Simulation summary

Crystal & Method & Remark & Thermochemical reaction threshold ΔE(0 K) [eV] \\
\hline
the gas-phase dissociative ionization e⁻ + NbFCl → NbF + Cl⁺ + 2 e⁻ & ωB97M-V//ωB97X-D3(BJ) & not checked against measurements & 18.08 \\
gas-phase ion-pair formation e⁻ + SiH3(NMe2) → SiH2(NMe2)⁺ + H⁻ + e⁻ & CCSD(T)//ωB97X-D3(BJ) & not checked against measurements & 9.29 \\
gas-phase dissociative electron attachment e⁻ + SiMe3(NEtMe) → SiMe3⁻ + NEtMe & PBE0-D3(BJ)//ωB97X-D3(BJ) & not checked against measurements & 3.08 \\
dissociative electron capture by gaseous NH$_{3}$ to give NH$_{2}$ + H⁻ & B2GP-PLYP-D3(BJ)//ωB97X-D3(BJ) & not checked against measurements & 3.94 \\